formula, symmetry, case, method, volume [Å³/atom]
Ti9ScTe12, "C2/m, No. 12", -, PBEsol, 23
Ni3Bi3O11, "Pn-3, No. 201", -, r²SCAN, 11
BaO, "R3c, No. 161", -, r²SCAN, 22
Sc2Ir2B, C2/c, -, r²SCAN, 16
Cd2SeI2, "P-3m1, No. 164", -, r²SCAN+D4, 31
ReNbBiO6, "Pc, No. 7", -, HSE06, 14
ScZn3, R-3m, no spin, r²SCAN, 16
Cd4Nb2O9, P-3c1, -, r²SCAN, 13
Ga3Se4, "P2, No. 3", -, r²SCAN+rVV10, 25
WRu2O6, "P321, No. 150", -, r²SCAN, 11
SbAsTe2Se, "R3m, No. 160", -, r²SCAN+rVV10, 29
NiSrN, "Cmcm, No. 63", -, r²SCAN, 18